Simulation summary

Task: estimate the DFT-HSE06 result for Tl$_4$In$_3$AlS$_8$ in Cc (carriers: holes).
Answer: smallest eigenvalue of the HSE06 hole effective mass tensor 0.29 mₑ, largest eigenvalue of the HSE06 hole effective mass tensor 0.78 mₑ, assured hole density-of-states effective mass (HSE06) 0.52 mₑ, p-type Fermi surface complexity factor calculated with the HSE06 hybrid functional 1.1, assured hole Fermi surface complexity factor (HSE06) 1.1 and HSE06 minimum direct VB1–VB2 splitting near the VBM 0.33 eV

Q: What does DFT-HSE06 give for Al$_2$Se$_3$ in Cc (carriers: holes)?
A: The smallest eigenvalue of the HSE06 hole effective mass tensor is 0.60 mₑ, the largest eigenvalue of the HSE06 hole effective mass tensor is 5.93 mₑ, the assured hole density-of-states effective mass (HSE06) is 1.97 mₑ, the p-type Fermi surface complexity factor calculated with the HSE06 hybrid functional is 2.4, the assured hole Fermi surface complexity factor (HSE06) is 1.2 and the HSE06 minimum direct VB1–VB2 splitting near the VBM is 0.16 eV.

Task: estimate the DFT-HSE06 result for Al$_3$AsTe$_3$ in C222$_1$ (carriers: holes).
Answer: smallest eigenvalue of the HSE06 hole effective mass tensor 0.43 mₑ, largest eigenvalue of the HSE06 hole effective mass tensor 0.74 mₑ, assured hole density-of-states effective mass (HSE06) 0.52 mₑ, p-type Fermi surface complexity factor calculated with the HSE06 hybrid functional 0.8, assured hole Fermi surface complexity factor (HSE06) 0.8 and HSE06 minimum direct VB1–VB2 splitting near the VBM 0.16 eV

Task: estimate the DFT-HSE06 result for Mg$_3$ZnO$_4$ in I4/mmm (carriers: holes).
Answer: smallest eigenvalue of the HSE06 hole effective mass tensor 0.55 mₑ, assured hole density-of-states effective mass (HSE06) 2.66 mₑ, p-type Fermi surface complexity factor calculated with the HSE06 hybrid functional 7.3, assured hole Fermi surface complexity factor (HSE06) 6.0 and HSE06 minimum direct VB1–VB2 splitting near the VBM 0.74 eV

Q: What does DFT-HSE06 give for InAlSe$_2$ in C2/c (carriers: holes)?
A: The smallest eigenvalue of the HSE06 hole effective mass tensor is 0.21 mₑ, the largest eigenvalue of the HSE06 hole effective mass tensor is 0.96 mₑ, the assured hole density-of-states effective mass (HSE06) is 0.52 mₑ, the p-type Fermi surface complexity factor calculated with the HSE06 hybrid functional is 1.4, the assured hole Fermi surface complexity factor (HSE06) is 1.4 and the HSE06 minimum direct VB1–VB2 splitting near the VBM is 0.56 eV.

Task: estimate the DFT-HSE06 result for AgAl$_3$As$_2$S$_2$ in Pmc2$_1$ (carriers: holes).
Answer: smallest eigenvalue of the HSE06 hole effective mass tensor 0.20 mₑ, largest eigenvalue of the HSE06 hole effective mass tensor 12.38 mₑ, assured hole density-of-states effective mass (HSE06) 0.89 mₑ, p-type Fermi surface complexity factor calculated with the HSE06 hybrid functional 2.4, assured hole Fermi surface complexity factor (HSE06) 2.4 and HSE06 minimum direct VB1–VB2 splitting near the VBM 0.27 eV

Task: estimate the DFT-HSE06 result for CaMg$_2$AsP in P2$_1$/m (carriers: holes).
Answer: smallest eigenvalue of the HSE06 hole effective mass tensor 0.27 mₑ, largest eigenvalue of the HSE06 hole effective mass tensor 1.06 mₑ, assured hole density-of-states effective mass (HSE06) 0.54 mₑ, p-type Fermi surface complexity factor calculated with the HSE06 hybrid functional 1.1, assured hole Fermi surface complexity factor (HSE06) 1.1 and HSE06 minimum direct VB1–VB2 splitting near the VBM 0.05 eV

Task: estimate the DFT-HSE06 result for ZnAl$_2$As$_2$Te in Cmc2$_1$ (carriers: holes).
Answer: smallest eigenvalue of the HSE06 hole effective mass tensor 0.30 mₑ, largest eigenvalue of the HSE06 hole effective mass tensor 1.12 mₑ, assured hole density-of-states effective mass (HSE06) 0.46 mₑ, p-type Fermi surface complexity factor calculated with the HSE06 hybrid functional 0.9, assured hole Fermi surface complexity factor (HSE06) 0.9 and HSE06 minimum direct VB1–VB2 splitting near the VBM 0.08 eV

Task: estimate the DFT-HSE06 result for HgW2Se2S2 in P-3m1 (carriers: both).
Answer: smallest eigenvalue of the HSE06 hole effective mass tensor 0.27 mₑ, largest eigenvalue of the HSE06 hole effective mass tensor 21.25 mₑ, assured hole density-of-states effective mass (HSE06) 1.05 mₑ, p-type Fermi surface complexity factor calculated with the HSE06 hybrid functional 4.1, assured hole Fermi surface complexity factor (HSE06) 4.1 and HSE06 minimum direct VB1–VB2 splitting near the VBM 0.90 eV

Q: What does DFT-HSE06 give for CuBe$_2$AlTe$_3$Se in P1 (carriers: holes)?
A: The smallest eigenvalue of the HSE06 hole effective mass tensor is 0.24 mₑ, the largest eigenvalue of the HSE06 hole effective mass tensor is 1.04 mₑ, the assured hole density-of-states effective mass (HSE06) is 0.45 mₑ, the p-type Fermi surface complexity factor calculated with the HSE06 hybrid functional is 1.1, the assured hole Fermi surface complexity factor (HSE06) is 1.1 and the HSE06 minimum direct VB1–VB2 splitting near the VBM is 0.07 eV.

Task: estimate the DFT-HSE06 result for Cu$_2$BeSiTeSe$_3$ in Pc (carriers: holes).
Answer: smallest eigenvalue of the HSE06 hole effective mass tensor 0.25 mₑ, largest eigenvalue of the HSE06 hole effective mass tensor 1.06 mₑ, assured hole density-of-states effective mass (HSE06) 0.51 mₑ, p-type Fermi surface complexity factor calculated with the HSE06 hybrid functional 1.1, assured hole Fermi surface complexity factor (HSE06) 1.1 and HSE06 minimum direct VB1–VB2 splitting near the VBM 0.15 eV

Task: estimate the DFT-HSE06 result for HgAl2Te4 in I-42m (carriers: holes).
Answer: smallest eigenvalue of the HSE06 hole effective mass tensor 0.38 mₑ, largest eigenvalue of the HSE06 hole effective mass tensor 0.69 mₑ, assured hole density-of-states effective mass (HSE06) 0.38 mₑ, p-type Fermi surface complexity factor calculated with the HSE06 hybrid functional 0.8, assured hole Fermi surface complexity factor (HSE06) 0.8 and HSE06 minimum direct VB1–VB2 splitting near the VBM 0.14 eV

Q: What does DFT-HSE06 give for Ca$_3$Be$_4$P$_4$F$_2$ in I4/mmm (carriers: holes)?
A: The smallest eigenvalue of the HSE06 hole effective mass tensor is 0.37 mₑ, the assured hole density-of-states effective mass (HSE06) is 2.23 mₑ, the p-type Fermi surface complexity factor calculated with the HSE06 hybrid functional is 9.6, the assured hole Fermi surface complexity factor (HSE06) is 8.0 and the HSE06 minimum direct VB1–VB2 splitting near the VBM is 0.00 eV.

Task: estimate the DFT-HSE06 result for ZnAl2P2S in Pca21 (carriers: holes).
Answer: smallest eigenvalue of the HSE06 hole effective mass tensor 0.49 mₑ, largest eigenvalue of the HSE06 hole effective mass tensor 3.90 mₑ, valence-band DOS effective mass m$_d$* from HSE06 1.06 mₑ, assured hole density-of-states effective mass (HSE06) 1.06 mₑ, p-type Fermi surface complexity factor calculated with the HSE06 hybrid functional 1.3 and assured hole Fermi surface complexity factor (HSE06) 1.3

Q: What does DFT-HSE06 give for Mg$_2$CdZn$_2$S$_5$ in Pm (carriers: holes)?
A: The smallest eigenvalue of the HSE06 hole effective mass tensor is 0.30 mₑ, the assured hole density-of-states effective mass (HSE06) is 1.10 mₑ, the p-type Fermi surface complexity factor calculated with the HSE06 hybrid functional is 1.9, the assured hole Fermi surface complexity factor (HSE06) is 1.9 and the HSE06 minimum direct VB1–VB2 splitting near the VBM is 0.13 eV.

Q: What does DFT-HSE06 give for Mg$_4$InPTe$_4$ in Imm2 (carriers: holes)?
A: The smallest eigenvalue of the HSE06 hole effective mass tensor is 0.45 mₑ, the largest eigenvalue of the HSE06 hole effective mass tensor is 1.51 mₑ, the assured hole density-of-states effective mass (HSE06) is 0.76 mₑ, the p-type Fermi surface complexity factor calculated with the HSE06 hybrid functional is 1.0, the assured hole Fermi surface complexity factor (HSE06) is 1.0 and the HSE06 minimum direct VB1–VB2 splitting near the VBM is 0.03 eV.

Task: estimate the DFT-HSE06 result for BeGa$_4$P$_4$Se in Pmn2$_1$ (carriers: holes).
Answer: smallest eigenvalue of the HSE06 hole effective mass tensor 0.17 mₑ, largest eigenvalue of the HSE06 hole effective mass tensor 23.46 mₑ, assured hole density-of-states effective mass (HSE06) 0.71 mₑ, p-type Fermi surface complexity factor calculated with the HSE06 hybrid functional 2.5, assured hole Fermi surface complexity factor (HSE06) 2.5 and HSE06 minimum direct VB1–VB2 splitting near the VBM 0.06 eV

Q: What does DFT-HSE06 give for Zn$_4$Be$_6$Ge$_3$Si$_7$N$_{20}$ in Pm (carriers: holes)?
A: The smallest eigenvalue of the HSE06 hole effective mass tensor is 0.49 mₑ, the valence-band DOS effective mass m$_d$* from HSE06 is 1.54 mₑ, the assured hole density-of-states effective mass (HSE06) is 1.54 mₑ, the p-type Fermi surface complexity factor calculated with the HSE06 hybrid functional is 1.4, the assured hole Fermi surface complexity factor (HSE06) is 1.4 and the HSE06 minimum direct VB1–VB2 splitting near the VBM is 0.08 eV.

Q: What does DFT-HSE06 give for monoclinic Ga2S3 in Cc (carriers: holes)?
A: The smallest eigenvalue of the HSE06 hole effective mass tensor is 0.57 mₑ, the largest eigenvalue of the HSE06 hole effective mass tensor is 7.74 mₑ, the assured hole density-of-states effective mass (HSE06) is 2.32 mₑ, the p-type Fermi surface complexity factor calculated with the HSE06 hybrid functional is 2.9, the assured hole Fermi surface complexity factor (HSE06) is 2.7 and the HSE06 minimum direct VB1–VB2 splitting near the VBM is 0.51 eV.

Task: estimate the DFT-HSE06 result for Be$_3$TeSe$_2$ in Cmc2$_1$ (carriers: holes).
Answer: smallest eigenvalue of the HSE06 hole effective mass tensor 0.38 mₑ, largest eigenvalue of the HSE06 hole effective mass tensor 0.97 mₑ, assured hole density-of-states effective mass (HSE06) 0.52 mₑ, p-type Fermi surface complexity factor calculated with the HSE06 hybrid functional 0.9, assured hole Fermi surface complexity factor (HSE06) 0.9 and HSE06 minimum direct VB1–VB2 splitting near the VBM 0.08 eV

Q: What does DFT-HSE06 give for Li$_2$Ni$_{31}$O$_{32}$ in R$\bar{3}$m (carriers: holes) (remark: without spin-orbit coupling)?
A: The smallest eigenvalue of the HSE06 hole effective mass tensor is 1.20 mₑ, the largest eigenvalue of the HSE06 hole effective mass tensor is 1.69 mₑ, the assured hole density-of-states effective mass (HSE06) is 1.24 mₑ, the p-type Fermi surface complexity factor calculated with the HSE06 hybrid functional is 0.8, the assured hole Fermi surface complexity factor (HSE06) is 0.8 and the HSE06 minimum direct VB1–VB2 splitting near the VBM is 0.03 eV.

Task: estimate the DFT-HSE06 result for Mg$_6$ZnAlSbTe$_7$ in Pma2 (carriers: holes).
Answer: smallest eigenvalue of the HSE06 hole effective mass tensor 0.25 mₑ, largest eigenvalue of the HSE06 hole effective mass tensor 18.99 mₑ, assured hole density-of-states effective mass (HSE06) 0.84 mₑ, p-type Fermi surface complexity factor calculated with the HSE06 hybrid functional 1.8, assured hole Fermi surface complexity factor (HSE06) 1.8 and HSE06 minimum direct VB1–VB2 splitting near the VBM 0.05 eV

Q: What does DFT-HSE06 give for AgBeAlTe$_3$ in P2$_1$ (carriers: holes)?
A: The smallest eigenvalue of the HSE06 hole effective mass tensor is 0.35 mₑ, the largest eigenvalue of the HSE06 hole effective mass tensor is 0.88 mₑ, the assured hole density-of-states effective mass (HSE06) is 0.53 mₑ, the p-type Fermi surface complexity factor calculated with the HSE06 hybrid functional is 0.9, the assured hole Fermi surface complexity factor (HSE06) is 0.9 and the HSE06 minimum direct VB1–VB2 splitting near the VBM is 0.04 eV.